formula & case & functional & remark & result \\
\hline
In_P near the Al2O3/In-terminated InP(001) interface & 4.7 Å into the InP from interface 2, the lower cation-terminated (001) face of InP against Al2O3, at a site bonded to 4 In & DFT (r2SCAN) & one site in one model; includes a wider rearrangement of the stack; not converged with the cell's size; the same calculation in HSE06 missed its lab check & effective electron correlation energy, U_eff, of the defect in charge state +3 0.17 eV; effective electron correlation energy, U_eff, of the defect in charge state +2 -0.02 eV \\
near-interface H interstitial at Al2SiO5 on GaN(0001) & Ga-polar (0001) GaN/Al2SiO5 interface #1, site 1.8 Å into GaN, 1-fold coordinated to N at q = +1, 1-fold to Ga at q = -1 & DFT (r2SCAN) & one site in one model; the H stays a proton, with its electrons on the stack's own atoms; its depth differs with its charge; the same calculation in HSE06 missed its lab check & effective electron correlation energy, U_eff, of the defect in charge state 0 -1.10 eV \\
interstitial O near the interface of SiO2 on Si3N4 & 1.5 Å into the amorphous Si3N4 from interface 2, bonded to 3 Si at charge +2, bonded to 2 Si at charge -2 & hybrid DFT (HSE06) & one site in one model; the defect moves or rebonds away from this site; its depth differs with its charge; this method missed its lab check & effective electron correlation energy, U_eff, of the defect in charge state -1 -0.70 eV \\
interstitial Ga near the interface of amorphous Al2O3 on amorphous InGa3Zn2O8 & 1.3 Å into the amorphous InGa3Zn2O8 from interface 1, bonded to 4 O at charge +3, bonded to 1 Ga + 3 O at charge +1 & DFT (r2SCAN) & one site in one model; includes a wider rearrangement of the stack; the defect moves or rebonds away from this site; not converged with the cell's size; an unsure charge correction; the same calculation in HSE06 missed its lab check & effective electron correlation energy, U_eff, of the defect in charge state +2 -2.13 eV \\
Ga on Si's site near the interface of Si3N4 on the polar faces of Al0.25Ga0.75N & 5.6 Å into the amorphous Si3N4 from interface 1, the metal face, (0001), of Al0.25Ga0.75N against Si3N4, at a site bonded to 4 N & HISS & one site in one model; includes a wider rearrangement of the stack; involves a charge at which the stack's own anions bond to each other; the same calculation in HSE06 missed its lab check & effective electron correlation energy, U_eff, of the defect in charge state 0 0.68 eV \\
Mo vacancy near the amorphous HfO2/monolayer MoS2 interface & interface 2, 3.1 Å into the single-layer MoS2, bonded to 6 S & r2SCAN+rVV10 & one site in one model; not converged with the cell's size; a broken-symmetry spin state; the same calculation in HSE06 missed its lab check & effective electron correlation energy, U_eff, of the defect in charge state +3 0.22 eV \\
interstitial O in amorphous In-Ga-Zn-O with an In:Ga:Zn atomic ratio of 4:2:3 & at a site where it rests at charge 0 as a peroxide ion, with O bonded to Ga at 1.96 Å, Zn at 2.07 Å, and O bonded to Zn at 2.19 Å, In at 2.29 Å, In at 2.37 Å & DFT (r2SCAN) & a learned potential made the glass; not checked against measurements, and a related check on crystals missed; a single hole may be bound too weakly; one site in one model & U_eff -0.40 eV \\
an N vacancy near the interface of Si3N4 on the polar faces of GaN & 3.7 Å into the amorphous Si3N4 from interface 2, the N face, (000-1), of GaN against Si3N4, at a site bonded to 3 Si & HISS & one site in one model; includes a wider rearrangement of the stack; not converged with the cell's size; the same calculation in HSE06 missed its lab check & effective electron correlation energy, U_eff, of the defect in charge state +2 0.55 eV \\
near-interface W_Hf in an a-HfO2/a-SiO2 stack & 0.3 Å from interface 2 in a-HfO2, coordinated by 7 O & hybrid DFT (HSE06) & one site in one model; not converged with the cell's size; this method missed its lab check & effective electron correlation energy, U_eff, of the defect in charge state +1 0.68 eV; effective electron correlation energy, U_eff, of the defect in charge state 0 0.82 eV \\
near-interface V_Ga, fully strained (pseudomorphic) Al0.25Ga0.75N on GaN(0001) & 6.1 Å into the Al0.25Ga0.75N from interface 2, the N-face (000-1) of GaN against Al0.25Ga0.75N, site bonded to 4 N & HISS & one site in one model; the defect moves or rebonds away from this site; includes a wider rearrangement of the stack; a broken-symmetry spin state; the same calculation in HSE06 missed its lab check & effective electron correlation energy, U_eff, of the defect in charge state +1 1.06 eV \\
one Si atom replacing C in the vicinity of the SiO2/4H-SiC(1-100) interface & 0.7 Å past interface 1 into 4H-SiC, position bonded to 4 silicon atoms & DFT (r2SCAN) & one site in one model; includes a wider rearrangement of the stack; a charge may be bound only by the small cell; the same calculation in HSE06 missed its lab check & effective electron correlation energy, U_eff, of the defect in charge state +1 0.16 eV \\
interstitial hydrogen near the interface between Si4O5N2 and Si(001) & depth 1.3 Å in Si (interface 1), bonded to 1 N in charge state +1 and to 1 Si in charge state -1 & hybrid DFT (HSE06) & one site in one model; its rebonding leaves an atom further out short of a bond; its depth differs with its charge; this method missed its lab check & effective electron correlation energy, U_eff, of the defect in charge state 0 -0.92 eV \\
O-site N in amorphous Ga-Zn mixed oxide ([Ga]:[Zn] = 1:1) & arithmetic mean of 3 sites, each with 1 Ga and 3 Zn adjacent to the replaced O atom & hybrid DFT (HSE06) & a learned potential made the glass; not checked against measurements, and a related check on crystals missed; a single hole may be bound too weakly & U_eff -0.12 eV \\
near-interface H interstitial at Al2O3 on Al0.25Ga0.75N(0001) & 2.4 Å into the Al0.25Ga0.75N from interface 2, the N face, (000-1), of Al0.25Ga0.75N against Al2O3, bonded to 1 N at charge +1, bonded to 2 Al + 1 Ga at charge -1 & hybrid DFT (HSE06) & one site in one model; this method missed its lab check & effective electron correlation energy, U_eff, of the defect in charge state 0 -2.70 eV \\
single aluminum vacancy near the interface of fully strained Al0.5Ga0.5N on (0001)-oriented GaN & depth 1.6 Å in Al0.5Ga0.5N from interface 1, GaN Ga-face (0001) contacting Al0.5Ga0.5N, bonded to 4 N & TASK & one site in one model; the defect moves or rebonds away from this site; a broken-symmetry spin state; the same calculation in HSE06 missed its lab check & effective electron correlation energy, U_eff, of the defect in charge state +2 -0.58 eV; effective electron correlation energy, U_eff, of the defect in charge state +1 0.09 eV \\
interstitial O near SiO2-covered polar faces of GaN & 0.2 Å into the GaN from interface 1, the Ga face, (0001), of GaN against SiO2, bonded to 4 Ga at charge +2, bonded to 3 Ga at charge -2 & DFT (r2SCAN) & one site in one model; not converged with the cell's size; its depth differs with its charge; the same calculation in HSE06 missed its lab check & effective electron correlation energy, U_eff, of the defect in charge state -1 0.71 eV \\
interstitial O in amorphous In-Ga-Zn oxide (In:Ga:Zn = 3:1:1) & at a site where it rests at charge 0 as a peroxide ion, with O bonded to Zn at 2.00 Å, In at 2.19 Å, In at 2.21 Å, and O bonded to In at 2.33 Å, In at 2.42 Å, Zn at 2.50 Å, In at 2.55 Å & DFT (r2SCAN) & a learned potential made the glass; not checked against measurements, and a related check on crystals missed; a single hole may be bound too weakly; one site in one model; includes a lasting rearrangement of the glass & U_eff -0.01 eV \\
interstitial O near the a-SiO2/a-InGaZnO4 interface & in a-InGaZnO4, 5.7 Å from interface 1, bonded to 1 In, 1 O and 1 Zn for q = +2, to 2 Ga, 1 In and 1 Zn for q = -2 & hybrid DFT (HSE06) & one site in one model; the defect moves or rebonds away from this site; its depth differs with its charge; this method missed its lab check & effective electron correlation energy, U_eff, of the defect in charge state 0 1.32 eV \\
Co on Si's site near the interface of pseudomorphic Si0.75Ge0.25 on Si(001) & depth 2.1 Å in Si0.75Ge0.25 from interface 1, 4 Si nearest neighbours & hybrid DFT (HSE06) & one site in one model; a lower electronic state wasn't relaxed; not converged with the cell's size & effective electron correlation energy, U_eff, of the defect in charge state 0 0.55 eV \\
V_Si near the interface of SiO2 on strain-relaxed Si0.5Ge0.5(001) & Si0.5Ge0.5 side of interface 2, d = 8.9 Å, NN = 2 Ge + 2 Si & hybrid DFT (HSE06) & one site in one model; a nearby site is lower; a lower state of another sort isn't counted; not converged with the cell's size; this method missed its lab check & effective electron correlation energy, U_eff, of the defect in charge state -2 0.53 eV \\
interstitial O in amorphous In-Ga-Zn-O with an In:Ga:Zn atomic ratio of 4:1:1 & where the defect of charge 0 is a peroxide species, first O coordinated to Zn at 2.01 Å and In at 2.21 and 2.65 Å, second to In at 2.20 and 2.26 Å & HSE06 (relaxed in HSE06) & a learned potential made the glass; not checked against measurements, and a related check on crystals missed; one site in one model; includes a lasting rearrangement of the glass & U_eff -1.07 eV \\
near-interface Ga vacancy, Al2O3 on (110) In0.5Ga0.5As & 9.1 Å deep in In0.5Ga0.5As at the lower interface 2, In0.5Ga0.5As(110)/Al2O3, 4 As neighbours & TASK & one site in one model; the same calculation in HSE06 missed its lab check & effective electron correlation energy, U_eff, of the defect in charge state -2 0.28 eV \\
Zn on Hf's site near the interface of amorphous HfO2 on amorphous InGa3Zn2O8 & 2.5 Å into the amorphous HfO2 from interface 2, at a site bonded to 6 O & HISS & one site in one model; includes a wider rearrangement of the stack; involves a charge at which the stack's own anions bond to each other; not converged with the cell's size; the same calculation in HSE06 missed its lab check & effective electron correlation energy, U_eff, of the defect in charge state +1 -0.85 eV; effective electron correlation energy, U_eff, of the defect in charge state 0 1.52 eV; effective electron correlation energy, U_eff, of the defect in charge state -1 -1.19 eV \\
an O vacancy near the interface of amorphous Y2O3 on amorphous SiO2 & 3.0 Å into the amorphous SiO2 from interface 1, at a site bonded to 2 Si & TASK & one site in one model; a nearby site is lower; a lower state of another sort isn't counted; includes a wider rearrangement of the stack; not converged with the cell's size; the same calculation in HSE06 missed its lab check & effective electron correlation energy, U_eff, of the defect in charge state +1 -3.09 eV \\
V_Ge near the interface of SiO2 on strain-relaxed Si0.25Ge0.75(001) & Si0.25Ge0.75 side of interface 2, d = 6.1 Å, NN = 3 Ge + 1 Si & TASK & one site in one model; not converged with the cell's size; the same calculation in HSE06 missed its lab check & effective electron correlation energy, U_eff, of the defect in charge state 0 0.36 eV \\
an As vacancy near the interface of pseudomorphic In0.5Al0.5As on In0.5Ga0.5As(001) & 6.6 Å into the In0.5Ga0.5As from interface 1, at a site bonded to 2 Ga + 2 In & DFT (r2SCAN) & one site in one model; the defect moves or rebonds away from this site; not converged with the cell's size; the same calculation in HSE06 missed its lab check & effective electron correlation energy, U_eff, of the defect in charge state -2 -0.11 eV \\
a Ga vacancy near the interface of HfO2 on GaN(0001) & 6.1 Å into the GaN from interface 1, the Ga face, (0001), of GaN against HfO2, at a site bonded to 4 N & TASK & one site in one model; not converged with the cell's size; an unsure charge correction; the same calculation in HSE06 missed its lab check & effective electron correlation energy, U_eff, of the defect in charge state -1 0.28 eV; effective electron correlation energy, U_eff, of the defect in charge state -2 -0.04 eV \\
interstitial N near the interface of amorphous Al2O3 on amorphous InGaZn4O7 & 1.7 Å into the amorphous InGaZn4O7 from interface 1, bonded to 1 Al + 2 O at charge +3, bonded to 1 O + 3 Zn at charge -1 & TASK & one site in one model; not converged with the cell's size; its depth differs with its charge; the same calculation in HSE06 missed its lab check & effective electron correlation energy, U_eff, of the defect in charge state +2 1.42 eV; effective electron correlation energy, U_eff, of the defect in charge state +1 -0.86 eV \\
HfO2/GaAs(110) with Ga_As near the interface & GaAs side of interface 1 (upper (110) face, against HfO2), 7.3 Å deep, coordinated by 4 Ga & HISS & one site in one model; the same calculation in HSE06 missed its lab check & effective electron correlation energy, U_eff, of the defect in charge state +1 0.30 eV; effective electron correlation energy, U_eff, of the defect in charge state 0 0.35 eV; effective electron correlation energy, U_eff, of the defect in charge state -1 0.37 eV \\
a Ge vacancy near the interface of HfO2 on Ge(001) & 3.2 Å into the Ge from interface 1, the upper (001) face of Ge against HfO2, at a site bonded to 4 Ge & DFT (r2SCAN) & one site in one model; includes a wider rearrangement of the stack; not converged with the cell's size; the same calculation in HSE06 missed its lab check & effective electron correlation energy, U_eff, of the defect in charge state -1 0.81 eV; effective electron correlation energy, U_eff, of the defect in charge state -2 0.21 eV \\
Si vacancy near the Al2O3/4H-SiC(0001) interface & 4H-SiC (0001) (Si face) against Al2O3, interface 1, 0.8 Å deep on the 4H-SiC side, C_3O_1 site & hybrid DFT (HSE06) & one site in one model; the defect moves or rebonds away from this site; includes a wider rearrangement of the stack; not converged with the cell's size; a broken-symmetry spin state; this method missed its lab check & effective electron correlation energy, U_eff, of the defect in charge state -2 -1.06 eV \\
interstitial oxygen in amorphous indium gallium oxide (In:Ga = 1:5) & at a site where it relaxes in charge state 0 to a peroxide ion, with O–Ga bonds of 1.97 and 2.01 Å on one O and 1.92 and 2.02 Å on the other & HSE06 (relaxed in HSE06) & a learned potential made the glass; not checked against measurements, and a related check on crystals missed; one site in one model; includes a lasting rearrangement of the glass; a lower form of another sort isn't counted & U_eff -1.53 eV \\